Relaxed structures from a DFT study of Al(CH3)2Cl adsorbed on Al/Co-terminated CoAl(110) precovered with 6.6 Cl per nm²

They can include metastable forms and reference structures, such as a clean host or a free molecule. Learned potentials proposed many of the starting structures, and made any amorphous part.

A slab (Al33C2Cl7Co32H6), relaxed in rev-vdW-DF2 with the first 32 atoms held:
80
Lattice="9.8332 0 0 -3.2777 9.2708 0 0 0 25" pbc="T T F"
Al 0 0 6
Co 2.458 0 6
Al 4.917 0 6
Co 7.375 0 6
Co -0.819 2.318 6
Al 1.639 2.318 6
Co 4.097 2.318 6
Al 6.555 2.318 6
Al -1.639 4.635 6
Co 0.819 4.635 6
Al 3.278 4.635 6
Co 5.736 4.635 6
Co -2.458 6.953 6
Al 0 6.953 6
Co 2.458 6.953 6
Al 4.917 6.953 6
Co 0.819 1.159 8.007
Al 3.278 1.159 8.007
Co 5.736 1.159 8.007
Al 8.194 1.159 8.007
Al 0 3.477 8.007
Co 2.458 3.477 8.007
Al 4.917 3.477 8.007
Co 7.375 3.477 8.007
Co -0.819 5.794 8.007
Al 1.639 5.794 8.007
Co 4.097 5.794 8.007
Al 6.555 5.794 8.007
Al -1.639 8.112 8.007
Co 0.819 8.112 8.007
Al 3.278 8.112 8.007
Co 5.736 8.112 8.007
Al 0.002 0.001 10.02
Al 4.918 0.005 9.991
Co 7.362 0.012 10.011
Co -0.798 2.294 10.045
Al 1.626 2.306 10.022
Co 4.073 2.337 10.034
Al 6.552 2.316 9.986
Co 0.803 4.643 10.027
Al 3.28 4.645 10.001
Co 5.759 4.633 10.034
Al 8.193 4.626 9.963
Co 2.483 6.948 10.049
Al 0.009 6.959 9.975
Al 4.926 6.961 10.004
Co 7.365 6.956 10.017
Co -0.822 9.257 10.021
Co -0.772 5.753 11.822
Co 5.768 1.142 11.885
Co 2.482 3.466 11.895
Co 7.327 3.525 11.851
Co 4.082 5.84 11.912
Co 0.768 8.152 11.876
Co 0.837 1.119 12.032
Co 5.739 8.139 11.95
Al 8.186 1.145 12.13
Al 3.27 1.159 12.098
Al 4.92 3.5 12.139
Al -1.668 8.065 12.138
Al 0 3.459 12.152
Al 1.641 5.811 12.166
Al 6.556 5.846 12.204
Al 3.309 8.127 12.168
Cl 4.75 1.752 13.924
Cl 8.128 2.958 13.908
Cl -1.352 6.271 13.909
Cl 1.689 7.65 13.937
Cl 1.697 4.164 13.963
Cl 4.909 5.236 13.998
Cl 1.006 1.006 14.327
Al 5.962 8.523 14.524
H 6.838 0.566 14.765
C 7.602 0.037 15.34
H 3.84 8.462 15.857
H 6.582 6.429 16.036
C 6.77 7.511 16.032
H 7.985 0.726 16.114
H -1.98 7.672 16.14
H 6.278 7.935 16.925

A slab (Al33C2Cl7Co32H6), relaxed in rev-vdW-DF2 with the first 32 atoms held:
80
Lattice="9.8332 0 0 -3.2777 9.2708 0 0 0 25" pbc="T T F"
Al 0 0 6
Co 2.458 0 6
Al 4.917 0 6
Co 7.375 0 6
Co -0.819 2.318 6
Al 1.639 2.318 6
Co 4.097 2.318 6
Al 6.555 2.318 6
Al -1.639 4.635 6
Co 0.819 4.635 6
Al 3.278 4.635 6
Co 5.736 4.635 6
Co -2.458 6.953 6
Al 0 6.953 6
Co 2.458 6.953 6
Al 4.917 6.953 6
Co 0.819 1.159 8.007
Al 3.278 1.159 8.007
Co 5.736 1.159 8.007
Al 8.194 1.159 8.007
Al 0 3.477 8.007
Co 2.458 3.477 8.007
Al 4.917 3.477 8.007
Co 7.375 3.477 8.007
Co -0.819 5.794 8.007
Al 1.639 5.794 8.007
Co 4.097 5.794 8.007
Al 6.555 5.794 8.007
Al -1.639 8.112 8.007
Co 0.819 8.112 8.007
Al 3.278 8.112 8.007
Co 5.736 8.112 8.007
Al 0.002 0.002 10.016
Co 7.365 0.011 10.04
Co -0.803 2.303 10.034
Al 1.645 2.304 10.011
Co 4.104 2.318 9.998
Al 6.568 2.323 9.991
Al -1.632 4.635 9.957
Co 0.815 4.635 10.029
Al 3.274 4.628 9.982
Co 5.742 4.628 10
Co 2.453 6.957 10.047
Al 4.913 6.961 9.982
Co 7.369 6.958 9.983
Co -0.808 9.26 10.027
Al 0.003 6.96 10.05
Al 1.633 9.267 10.063
Co 4.032 5.822 11.85
Co 2.52 3.457 11.9
Co 7.431 3.533 11.861
Co -0.909 5.737 11.917
Co 5.746 8.068 11.909
Co 0.919 1.072 11.973
Co 5.777 1.256 11.961
Al 6.494 5.804 12.045
Al 3.326 1.194 12.071
Al 0.061 3.424 12.088
Al 4.939 3.502 12.087
Al 1.585 5.796 12.102
Al -1.673 8.037 12.065
Co 0.759 8.131 12.148
Al 3.246 8.149 12.117
Al 8.215 1.175 12.154
Cl -1.417 4.539 13.789
Cl 1.866 4.328 13.931
Cl 5.029 5.029 13.912
Cl 4.716 8.174 13.942
Cl -0.022 1.604 13.964
Cl 6.359 1.658 14.06
Cl 1.313 7.736 14.387
Al -0.554 9.018 14.573
H 3.744 2.202 14.858
H -2.134 6.912 14.926
C 3.206 1.444 15.439
C -1.907 7.867 15.415
H -2.847 8.411 15.583
H 2.288 1.904 15.837
H 3.855 1.171 16.289
H -1.472 7.629 16.404

A slab (Al33C2Cl7Co32H6), relaxed in rev-vdW-DF2 with the first 32 atoms held:
80
Lattice="9.8332 0 0 -3.2777 9.2708 0 0 0 25" pbc="T T F"
Al 0 0 6
Co 2.458 0 6
Al 4.917 0 6
Co 7.375 0 6
Co -0.819 2.318 6
Al 1.639 2.318 6
Co 4.097 2.318 6
Al 6.555 2.318 6
Al -1.639 4.635 6
Co 0.819 4.635 6
Al 3.278 4.635 6
Co 5.736 4.635 6
Co -2.458 6.953 6
Al 0 6.953 6
Co 2.458 6.953 6
Al 4.917 6.953 6
Co 0.819 1.159 8.007
Al 3.278 1.159 8.007
Co 5.736 1.159 8.007
Al 8.194 1.159 8.007
Al 0 3.477 8.007
Co 2.458 3.477 8.007
Al 4.917 3.477 8.007
Co 7.375 3.477 8.007
Co -0.819 5.794 8.007
Al 1.639 5.794 8.007
Co 4.097 5.794 8.007
Al 6.555 5.794 8.007
Al -1.639 8.112 8.007
Co 0.819 8.112 8.007
Al 3.278 8.112 8.007
Co 5.736 8.112 8.007
Al 0.004 0.006 10.017
Co 2.456 0.005 10.021
Co 7.387 0.001 10.015
Co -0.817 2.325 10.049
Al 1.64 2.321 10.035
Co 4.103 2.325 10.001
Al 6.552 2.312 9.984
Al -1.631 4.628 9.986
Co 0.821 4.629 10.034
Co 5.718 4.646 10.019
Al 3.281 4.657 10.002
Co -2.451 6.936 9.985
Al 4.905 6.941 9.982
Al -0.009 6.965 10.022
Co 2.44 6.959 10.024
Al 1.622 9.266 10.022
Co 5.698 1.184 11.904
Co 7.396 3.422 11.866
Co 2.546 3.521 11.933
Co -0.885 5.788 11.925
Co 5.671 8.073 11.88
Co 0.898 1.093 12.015
Al 6.592 5.749 12.038
Al 1.558 5.847 12.021
Co 4.071 5.872 12.024
Al -1.689 8.063 12.024
Al 3.221 8.165 12.024
Al 8.231 1.143 12.143
Al 3.3 1.223 12.068
Al 4.947 3.48 12.083
Co 0.73 8.158 12.091
Al 0.02 3.446 12.166
Cl 2.754 4.809 13.79
Cl 5.393 6.839 13.789
Cl 6.729 0.519 13.904
Cl 6.326 3.698 13.96
Cl -0.471 4.899 13.974
Cl 0.102 1.618 14.071
Cl 1.196 7.698 14.331
Al -0.589 9.092 14.559
H 4.35 1.852 14.896
H -1.964 6.954 15.201
C 3.396 1.5 15.311
H 2.666 2.319 15.279
C -1.878 7.99 15.548
H -2.878 8.438 15.612
H 3.576 1.251 16.374
H -1.455 7.958 16.57

A slab (Al33C2Cl7Co32H6), relaxed in rev-vdW-DF2 with the first 32 atoms held:
80
Lattice="9.8332 0 0 -3.2777 9.2708 0 0 0 25" pbc="T T F"
Al 0 0 6
Co 2.458 0 6
Al 4.917 0 6
Co 7.375 0 6
Co -0.819 2.318 6
Al 1.639 2.318 6
Co 4.097 2.318 6
Al 6.555 2.318 6
Al -1.639 4.635 6
Co 0.819 4.635 6
Al 3.278 4.635 6
Co 5.736 4.635 6
Co -2.458 6.953 6
Al 0 6.953 6
Co 2.458 6.953 6
Al 4.917 6.953 6
Co 0.819 1.159 8.007
Al 3.278 1.159 8.007
Co 5.736 1.159 8.007
Al 8.194 1.159 8.007
Al 0 3.477 8.007
Co 2.458 3.477 8.007
Al 4.917 3.477 8.007
Co 7.375 3.477 8.007
Co -0.819 5.794 8.007
Al 1.639 5.794 8.007
Co 4.097 5.794 8.007
Al 6.555 5.794 8.007
Al -1.639 8.112 8.007
Co 0.819 8.112 8.007
Al 3.278 8.112 8.007
Co 5.736 8.112 8.007
Co 7.371 0.001 10.025
Al 1.646 2.309 10.029
Co 4.098 2.308 10.039
Al 6.561 2.31 10.028
Co 9.014 2.308 10.038
Al -1.617 4.63 10.001
Co 0.834 4.631 10.009
Al 3.298 4.627 9.999
Co 5.751 4.632 10.009
Al 0.006 6.949 9.971
Co -2.451 6.956 9.998
Co 2.464 6.952 9.99
Al 4.924 6.95 9.968
Co -0.825 9.268 10.031
Al 1.628 9.265 10.026
Al 6.548 9.265 10.027
Co 2.598 3.426 11.93
Co 7.512 3.425 11.928
Co -0.676 5.783 11.895
Co 4.236 5.782 11.886
Co 0.861 7.952 11.925
Co 5.773 7.958 11.925
Co 0.895 1.075 11.963
Co 5.809 1.075 11.964
Al 0.083 3.456 12.105
Al 5.002 3.458 12.105
Al 1.771 5.721 12.062
Al 6.691 5.723 12.063
Al -1.665 8.098 12.093
Al 3.248 8.099 12.052
Al 3.31 1.111 12.164
Al 8.228 1.111 12.159
Cl -0.335 7.171 13.797
Cl 4.558 7.156 13.815
Cl -0.132 1.344 14.013
Cl 4.776 1.307 14.022
Cl 1.836 4.221 13.964
Cl 6.722 4.202 13.955
H 7.693 0.495 16.127
H 4.679 4.726 16.25
Cl 7.063 7.397 16.375
H 2.908 8.862 16.434
Al 4.927 7.275 16.557
H 3.106 5.46 16.659
C 3.963 8.965 16.733
C 4.187 5.494 16.867
H 7.25 0.038 17.78
H 4.326 5.197 17.92

A slab (Al32Cl6Co32), relaxed in rev-vdW-DF2 with the first 32 atoms held:
70
Lattice="9.8332 0 0 -3.2777 9.2708 0 0 0 25" pbc="T T F"
Al 0 0 6
Co 2.458 0 6
Al 4.917 0 6
Co 7.375 0 6
Co -0.819 2.318 6
Al 1.639 2.318 6
Co 4.097 2.318 6
Al 6.555 2.318 6
Al -1.639 4.635 6
Co 0.819 4.635 6
Al 3.278 4.635 6
Co 5.736 4.635 6
Co -2.458 6.953 6
Al 0 6.953 6
Co 2.458 6.953 6
Al 4.917 6.953 6
Co 0.819 1.159 8.007
Al 3.278 1.159 8.007
Co 5.736 1.159 8.007
Al 8.194 1.159 8.007
Al 0 3.477 8.007
Co 2.458 3.477 8.007
Al 4.917 3.477 8.007
Co 7.375 3.477 8.007
Co -0.819 5.794 8.007
Al 1.639 5.794 8.007
Co 4.097 5.794 8.007
Al 6.555 5.794 8.007
Al -1.639 8.112 8.007
Co 0.819 8.112 8.007
Al 3.278 8.112 8.007
Co 5.736 8.112 8.007
Co 2.464 0.004 10.011
Al 4.926 0.013 10.022
Co -0.814 2.313 10.046
Al 1.641 2.313 10.026
Co 4.096 2.326 9.993
Al 6.562 2.321 9.998
Co 0.814 4.631 10.013
Al 3.26 4.644 9.969
Co 5.73 4.645 10.001
Al 8.193 4.617 9.999
Al 4.911 6.943 10.009
Co 7.38 6.932 10.017
Al -0.009 6.966 10.019
Co 2.449 6.972 10.019
Al -3.272 9.257 10.029
Co 4.106 9.264 10.026
Co 5.817 1.195 11.95
Co 7.379 3.437 11.941
Co 2.529 3.514 11.93
Co 4.046 5.724 11.91
Co -0.891 5.758 11.929
Co 0.883 1.078 11.991
Al 4.915 3.484 12.005
Al 1.548 5.856 11.996
Co 5.675 8.063 11.953
Co 0.801 8.215 11.988
Al 8.249 1.116 12.114
Al 3.279 1.218 12.066
Al 0.07 3.432 12.096
Al 6.532 5.767 12.103
Al -1.616 8.066 12.067
Al 3.288 8.104 12.121
Cl 6.121 2.596 13.84
Cl 2.821 4.923 13.767
Cl -0.626 4.734 13.947
Cl -0.162 1.311 14.025
Cl 6.087 7.076 14.014
Cl 1.863 8.164 14.015
